Computed values

With ωB97M-V//r2SCAN+rVV10, we obtain for the reaction O-Hf(NEtMe)3* → O-Hf(NEtMe)(NMeCHMe)* + HNEtMe (hydrogen transfer between ligands; following O-H* + Hf(NEtMe)4 → O-Hf(NEtMe)3* + HNEtMe; the grafted Hf is bonded to one O and one OH of the surface) on α-cristobalite SiO₂(101) with single silanols (one OH per surface Si) at 4.9 per nm² (A = 1.63 nm² per surface cell) (remark: not checked against measurements) a reaction barrier of 1.61 eV. Calculations on the reaction O-H* + Ru(EtCp)(NC4H4) → O-Ru(NC4H4)* + EtCpH (Ru(EtCp)(NC4H4) = (ethylcyclopentadienyl)(pyrrolyl)ruthenium) on TiN(111), with a full layer of O in the places of the next N, and H on one O in three (0.93 nm² cell) with RPBE//r2SCAN+rVV10 (remark: r2SCAN+rVV10 missed its lab check on barriers; the path was followed in a higher electronic state) yield a ΔE‡ (from the adsorbed state) of 2.88 eV and a TS energy relative to separated reactants of 2.82 eV. Calculations on the reaction O-H* + MoO2Cl2 → O-MoOCl2(OH)* on amorphous WO₃ with 4.1 × 10¹⁴ OH/cm² (model of W native oxide) (A = 1.46 nm² per cell) with ωB97M-V//r2SCAN+rVV10 (remark: r2SCAN+rVV10 missed its lab check on barriers; one patch of a glass that a learned potential made) yield a ΔE‡ (from the adsorbed state) of 0.58 eV and a TS energy relative to separated reactants of -0.25 eV. Calculations on the ligand transfer F* + AlCl(CH3)2 → CH3* + AlFCl(CH3), which hands CH3 to the added Hf atom (originally bonded to 6 F) on HfF₄(100) with one added HfF₄ unit (surface area of 1.52 nm² per cell) with rev-vdW-DF2//r2SCAN+rVV10 (remark: r2SCAN+rVV10 missed its lab check on barriers; a higher saddle may lie on the way; the barrier may be largely the molecule's release from another site) yield a ΔE‡ relative to the adsorbed state of 0.96 eV, a TS energy relative to separated reactants of -0.54 eV, a reverse activation energy from the adsorbed products of 0.37 eV and an overall barrier including desorption (largest rise from any state to a later one) of 1.89 eV. Calculations on the reaction SiHCl3(g) → SiHCl2* + Cl* (dissociative adsorption) at the two atoms of one dimer (bare Ge and bare Ge) on Si(001)-(2×1) with all other surface sites capped by H (A = 2.36 nm² per surface cell) with HSE06-D3(BJ)//r2SCAN+rVV10 (remark: r2SCAN+rVV10 missed its lab check on barriers) yield a transition-state energy relative to the adsorbed state of 0.36 eV, a transition state energy with respect to the isolated reactants of -0.18 eV, a reverse barrier height Eb,rev of 1.75 eV and a max(Ej − Ei) over all states i and later states j of the reaction path of 0.36 eV. With optB88-vdW//r2SCAN+rVV10, we obtain for the reaction BuPO3H2 → O2P(OH)Bu* + H* (by O-H scission; BuPO3H2 = butylphosphonic acid) on a-TiO₂ (4.1 OH/nm²) (A = 1.46 nm² per cell) (remark: r2SCAN+rVV10 missed its lab check on barriers; one patch of a glass that a learned potential made) a ΔE‡ (from the adsorbed state) of 0.37 eV and a TS energy relative to separated reactants of -1.86 eV. With RPBE//r2SCAN+rVV10, we obtain for the ligand transfer F* + SiCl4 → Cl* + SiFCl3, which hands Cl to a top Y atom (originally bonded to 8 F) on (010)-oriented YF₃ surface (surface area of 1.66 nm² per cell) (remark: r2SCAN+rVV10 missed its lab check on barriers) a ΔE‡ relative to the adsorbed state of 1.02 eV, a TS energy relative to separated reactants of 1.40 eV, a reverse activation energy from the adsorbed products of 1.08 eV and an overall barrier including desorption (largest rise from any state to a later one) of 1.40 eV. With HSE06-D3(BJ)//r2SCAN+rVV10 with a ωB97M-V cluster correction, we obtain for the etch step (*Si)(*SiH)2Si(OH) + HF(g) → (*Si)(*SiH)SiF(OH) + *SiH2 (HF breaking the Si-Si chain bond) on H-covered Si(110) with one adatom bound to each topmost Si (simulation cell of 1.25 nm²) (remark: r2SCAN+rVV10 missed its lab check on barriers) an intrinsic activation barrier (referenced to the adsorbed reactants) of 2.06 eV, a barrier height relative to the separated reactants of 1.64 eV and a back-reaction barrier of 1.96 eV. Calculations on the reaction O-H* + SiMe2(nOct)(NMe2) → O-SiMe2(nOct)* + HNMe2 (SiMe2(nOct)(NMe2) = (dimethylamino)dimethyl(octyl)silane) on a-Al₂O₃ (7.2 OH/nm²) (A = 2.22 nm² per cell) with HSE06-D3(BJ)//r2SCAN+rVV10 (remark: r2SCAN+rVV10 missed its lab check on barriers; a lower path may exist; crowded by its periodic images; one patch of a glass that a learned potential made; the slab has a lower form) yield a ΔE‡ (from the adsorbed state) of 1.17 eV. With rev-vdW-DF2//r2SCAN+rVV10, we obtain for the reaction Hf(NMe2)4 → C8H23HfN4* + H* (by C-H scission; Hf(NMe2)4 = tetrakis(dimethylamido)hafnium) at a full inhibitor layer of (diethylamino)trimethylsilane (bound by SiMe3(NEt2) → SiC7H18N* + ½ H2; 2.0 per nm²) on pristine W(110) (A = 1.48 nm² per cell) (remark: not checked against measurements; an unconfirmed saddle; its electronic state is in doubt; the inhibitors move aside, over an unknown barrier) a ΔE‡ (from the adsorbed state) of 1.53 eV. Calculations on the reaction SiH3* → SiH2* + H* (decomposition of an adsorbed fragment; the group's H moves to a surface C atom that is two bonds from its site) at two neighbouring atoms of a step's edge (C-SiH3 and bare C) on stepped (0001) surface of 4H-SiC (bilayer step height), all other surface sites capped by H (A = 2.62 nm² per surface cell) with RPBE//r2SCAN+rVV10 (remark: r2SCAN+rVV10 missed its lab check on barriers) yield a reaction barrier of 0.64 eV and a reverse barrier height Eb,rev of 1.37 eV. With HSE06-D3(BJ)//r2SCAN+rVV10, we obtain for the reaction O-H* + MoOF4 → O-MoOF3* + HF on (0001) surface of β-Si₃N₄ with 6.0 OH and 6.0 NH groups per square nanometre (A = 1.50 nm² per cell) (remark: r2SCAN+rVV10 missed its lab check on barriers; from a constrained structure, not a true saddle; includes a surface proton's move; the slab has a lower form) a ΔE‡ (from the adsorbed state) of 1.23 eV. With RPBE//r2SCAN+rVV10, we obtain for the reaction H* + H* → H2(g) (recombinative desorption) at neighbouring atoms of two dimers in one row (Si-H and Si-H) on otherwise clean Si₀.₂₅Ge₀.₇₅(001)-(2×1) strained to the Si lattice constant (−3.0%) (A = 2.36 nm² per surface cell) (remark: r2SCAN+rVV10 missed its lab check on barriers; a state with two lone dangling bonds may have a lower, spin-polarized form; one random arrangement of the alloy) a reaction barrier of 1.76 eV and a reverse activation energy from the adsorbed products of 0.43 eV. Calculations on the reaction Ge2H6(g) → GeH3* + GeH3* (dissociative adsorption) at the two atoms of one dimer (bare Si and bare Si) on H-passivated Si(001)-2×1, except at the reaction site, with a single subsurface Sb atom just below that site (A = 2.36 nm² per surface cell) with RPBE//r2SCAN+rVV10 (remark: r2SCAN+rVV10 missed its lab check on barriers) yield a transition-state energy relative to the adsorbed state of 0.60 eV, a transition state energy with respect to the isolated reactants of 0.96 eV, a reverse barrier height Eb,rev of 1.93 eV and a max(Ej − Ei) over all states i and later states j of the reaction path of 0.96 eV. Calculations on the reaction O-H* + TiCl4 → O-TiCl3* + HCl (first ligand exchange) on a-InGaZnO₄ with 6.9 OH/nm² (A = 1.16 nm² per surface cell) with r2SCAN+rVV10 (remark: this method missed its lab check on barriers; a barrierless path may exist; one patch of a glass that a learned potential made; other bonds change too) yield an activation energy relative to the initial point of the path of 1.13 eV, a transition state energy with respect to the isolated reactants of -1.26 eV, a reverse activation energy from the adsorbed products of 0.29 eV and an overall energy barrier including desorption (largest rise from any state to a later one) of 1.13 eV. Calculations on the ligand transfer F* + SiCl2(CH3)2 → Cl* + SiFCl(CH3)2, which hands Cl to a top Ga atom (originally bonded to 5 F) on GaF₃(01-12) at its fivefold site (surface area of 2.01 nm² per cell) with r2SCAN+rVV10 (remark: this method missed its lab check on barriers) yield a ΔE‡ relative to the adsorbed state of 0.45 eV, a TS energy relative to separated reactants of -0.66 eV and a reverse activation energy from the adsorbed products of 1.00 eV. Calculations on the reaction H* + H* → H2(g) (recombinative desorption) at two neighbouring top atoms (In-H and Ga-H) on H-covered GaN(0001) (H on three top atoms in four, 1.05 nm² cell) with r2SCAN+rVV10 (remark: this method missed its lab check on barriers) yield a reaction barrier of 1.49 eV, a reverse activation energy from the adsorbed products of 0.09 eV and an overall energy barrier including desorption (largest rise from any state to a later one) of 1.60 eV. Calculations on the reaction Si-Si + NH3 → Si-NH2 + H-Si of one molecule with one Si-Si bond in hydrogenated amorphous silicon, with 10% H (modelled as H12Si108) (at one 2.33 Å bond picked as typical, with the attacked Si bonded to 4 Si, and the leaving Si to 4 Si at angles of 98°, 99° and 102° to the bond) with r2SCAN+rVV10 (remark: barely checked against measurements; a learned potential made the glass; other bonds change too; probably about 0.2 eV too low, to judge by coupled cluster on molecules) yield an activation energy Ea from the lowest-energy pre-reaction state at the bond of 4.89 eV. With RPBE//r2SCAN+rVV10, we obtain for the reaction Sc (adatom) + Al (top layer) → Sc (top layer) + Al (adatom) (an adatom's exchange into the top layer) on clean AlN(10-10) (1.23 nm² cell) (remark: not checked against measurements) a reaction barrier of 1.54 eV and a reverse barrier height Eb,rev of 1.88 eV. Calculations on the reaction MoO2Cl* + H2 → MoHOCl(OH)* on amorphous MoO3 with 4.1 OH per nm² (a model of molybdenum's native oxide), carrying the product of O-H* + MoO2Cl2 → O-MoO2Cl* + HCl (1.46 nm² cell) with optB88-vdW//r2SCAN+rVV10 (remark: not checked against measurements; one patch of a glass that a learned potential made; the precursor's own reaction is doubtful) yield a ΔE‡ (from the adsorbed state) of 1.57 eV, a TS energy relative to separated reactants of 1.50 eV and a reaction energy from the separated reactants to the adsorbed products of 0.27 eV. With optB88-vdW//r2SCAN+rVV10, we obtain for the reaction Mo(PhEt)2 → C16H19Mo* + H* (by C-H scission; Mo(PhEt)2 = bis(ethylbenzene)molybdenum) at a full inhibitor layer of 3-hexyne (bound by hexyne → C6H9* + ½ H2; 3.3 per nm²) on pristine Mo(110) (A = 1.54 nm² per cell) (remark: not checked against measurements) a ΔE‡ (from the adsorbed state) of 2.28 eV. With r2SCAN+rVV10, we obtain for the ligand transfer Cl* + Zn(C2H5)2 → C2H5* + ZnCl(C2H5), which hands C2H5 to a top Hf atom (originally bonded to 4 O and 3 Cl) on Cl-terminated (-111) surface of monoclinic HfO₂ with 9.2 Cl atoms per nm² (surface area of 1.31 nm² per cell) (remark: this method missed its lab check on barriers; a lower path may exist; includes the strain of a crowded layer; the products lie above the transition state; the saddle covers only part of the step) a ΔE‡ relative to the adsorbed state of 1.06 eV and a TS energy relative to separated reactants of 0.52 eV. With optB88-vdW//r2SCAN+rVV10, we obtain for the reaction [C6H8]H* + RuO4 → [C6H8]ORuO2(OH)* at a full inhibitor layer of 1-hexyne (bound by BuCCH → C6H9* + ½ H2; 6.1 per nm²) on pristine Cu(111) (A = 1.48 nm² per cell) (remark: not checked against measurements; an unconfirmed saddle; the adsorbed precursor is ionized, so this holds only at about one per cell) a ΔE‡ (from the adsorbed state) of 1.32 eV. With HSE06-D3(BJ)//r2SCAN+rVV10, we obtain for the reaction GeH3* → GeH* + H2(g) (elimination from an adsorbed fragment; the group's H leaves with one of its own H atoms) at two bonded surface atoms (Ge-GeH3 and Ge-H) on hydrogen-passivated germanium (110) surface outside the reaction site (A = 1.36 nm² per surface cell) (remark: not checked against measurements; a higher saddle may lie on the way; a lower path may exist; the saddle covers only part of the step; the surface rearranged as it relaxed) a reaction barrier of 1.77 eV and a reverse activation energy from the adsorbed products of 0.38 eV.